| formula | space group | system | functional | remark | result |
|---|---|---|---|---|---|
| Bi/Mo(211) (single adatom) | - | - | r2SCAN+rVV10 | this method missed its lab check on metal adatoms; the slab's magnetism may be an artefact | energy of adsorption from the free atom (negative for stable adsorption) -4.809 eV |
| monoclinic HfO<sub>2</sub> | No. 14 | Rh<sub>i</sub> defect, charge 0, spin 1/2, about C1 symmetry, nucleus: O with 3 Hf at 2.10 to 2.14 Å and 1 Rh at 2.22 Å, 2.22 Å from the atom with the most spin | PBEsol on HSE06 geometries | this charge is never the stable one | ¹⁷O isotropic hyperfine coupling constant -47.7 MHz; ¹⁷O dipolar hyperfine coupling T (A∥ = a<sub>iso</sub> + 2T) -10.3 MHz; Voronoi atomic spin population ρ 0.067 electrons |
| CH3Cl adsorbed on Al/Ru-terminated RuAl(110) | - | - | optB88-vdW//rev-vdW-DF2 | the same calculation in rev-vdW-DF2 missed its lab check | surface binding energy of the adsorbate, E<sub>b</sub> (negative if bound) -0.70 eV; E<sub>form</sub> (ref. CH<sub>4</sub>(g), HCl(g), H<sub>2</sub>(g)) 0.13 eV |
| reaction Si(OH)<sub>3</sub>-OTi(OH)<sub>3</sub> + H2O (aqueous Si–O cleavage, Ti silicate cluster model) | - | 3 additional explicit water molecules, pure water, associative mechanism | ωB97M-V/SMD//B3LYP-D4 | this method missed its lab check; the metal has fewer neighbors than in many solids, so may react far more easily than its film; the metal may hold too few waters; forms with a further bridge, which can be much lower, were left out | log10 of the Eyring rate constant per bond (s⁻¹) in pure water at 25 °C 1.9 |
| the reaction SiI3OCH(CH3)2* → SiI2OCH(CH3)2* + I* on Si/Ti-terminated Ti5Si3(0001) | - | - | rev-vdW-DF2 | this method missed its lab check; the program warned about an electronic state; an adsorbate has partly split; it probably has a faster way to split | activation barrier relative to the adsorbed reactant 0.10 eV |
| Pd in place of one Nb atom 4.1 Å below the Si-terminated NbSi2(10-12) surface | - | - | RPBE on rescaled rev-vdW-DF2 geometries | the same calculation in rev-vdW-DF2 missed its lab check on pure metals | reaction energy ΔE for host + Pd(s) → Pd-substituted host + Nb(s) 1.72 eV |
| unsaturated Si bond with three Si back-bonds near the SiO<sub>2</sub>/Si<sub>0.75</sub>Ge<sub>0.25</sub>(001) interface, Si<sub>0.75</sub>Ge<sub>0.25</sub> being strained to Si | - | 0.8 Å into the Si0.75Ge0.25 from interface 2, total charge +1, reaction: Si-F → bare Si + F in a nearby bond | HSE06 + transition-state theory with a kT/h prefactor | one path at one site in one model; the products have a lower arrangement; not checked against measurements | log10 of the reverse rate in s⁻¹ at 125 °C 1.4; log10 of the reverse rate in s⁻¹ at 400 °C 6.3 |
| Ni(CH<sub>2</sub>CHCH<sub>2</sub>)(CH<sub>2</sub>CHCH)/NiSi(010) (Ni/Si-terminated, axis convention b < a < c) | - | - | RPBE//rev-vdW-DF2 | the same calculation in rev-vdW-DF2 missed its lab check | formation energy (reference species: Ni(s), CH<sub>4</sub>(g), H<sub>2</sub>(g)) 6.37 eV |